Calculated properties

According to rev-vdW-DF2, the surface reaction Nb(CH₃)₃Cl₂_ad → Nb(CH₃)₃Cl_ad + Cl_ad on Si-terminated NbSi₂(101̄2) in the presence of 5.2 coadsorbed I per nm² (1.53 nm² cell) (remark: the surface itself rearranges; the layer rearranges into a higher form than its reference, and a lower one may exist) has a d(Nb–Cl) at the transition state for the bond being cleaved of 3.12 Å, an imaginary frequency of the transition state (magnitude, rigid slab) of 111 cm^-1, a Bader charge on the adsorbate in the transition state (net) of -1.16 e and a ΔZPE‡ (forward) of 0.08 eV.